Computed values

r2SCAN+rVV10 gives tetragonal P42/nmc Hf0.5Zr0.5O2 (epitaxial constraint: polar phase (101), biaxial strain +2%, orientation of lowest energy for this phase, 1 SQS, Hf16Zr16O64) (remark: this method missed its lab check; the tetragonal cell is distorted, and is tetragonal only on average) an energy relative to the polar Pca21 film of 36.9 meV per formula unit.
GGA-PBEsol gives a 5-atom Co cluster on bare monoclinic ZrO2(-111) (lowest form found, unreacted with the surface) (remark: the same calculation in r2SCAN+rVV10 missed its lab check) an energy per atom relative to the bulk metal of 1.89 eV, a binding energy per atom against free atoms (positive if bound) of 3.93 eV and an energy to split into adsorbed clusters of 3 and 2 atoms of 2.56 eV.